(100) Mg3Rh2Zn4 surface in C2/m, No. 12, 16.6 Å film by DFT-HSE06 -> mean density of states in a window of roughly ±0.2 eV centred on EF 0.262 states/eV per atom
Ga3B15P16O2 in P3, No. 143, far pair by DFT (LDA) -> mean density of states in a window of roughly ±0.4 eV centred on EF 0.105 states/eV per atom